Calculations on As substituting for Ge (site 1 of 2) in Ti2GeSi3 [P2] (1 in 6) with r²SCAN yield a substitution energy of -0.4 eV.

Calculations on ordered Mg0.5Zn0.5La2O4 [Cmmm] with revTPSS yield a mean electron effective mass of 0.53 electron masses.

Calculations on the point defect N_Se (next to 3 Pt) in SnPtSe4 [P-3m1] (1 of 16 replaced) with PBE+D3(BJ) yield a density of states within about 0.4 eV of the Fermi level of 0.254 states/eV per atom.

With GGA-PBEsol, we obtain for ordered Sc0.5Al0.5N [P4/mmm] an elastic Debye temperature of 996.2 K.

Calculations on MgIn [Amm2] with GGA-PBE yield a density of states within about 0.4 eV of the Fermi level of 0.456 states/eV per atom.

Calculations on Ni2In3 [P-3m1] with GGA-PBEsol yield a density of states within about 0.4 eV of the Fermi level of 0.357 states/eV per atom.

Calculations on a two-dimensional (2D) nanosheet of tetragonal SnO (1L) with MACE-MPA-0 (machine-learned potential) (remark: doubtful: it includes the strain energy of another functional's geometry) yield a formation energy of -1.3 eV per atom.

Calculations on the point defect Ta_Zr (site 3 of 3) in Hf2Zr3NbN6 [P3m1] (16.7% Ta doping) with GGA-PBE yield a density of states within about 0.4 eV of the Fermi level of 0.282 states/eV per atom.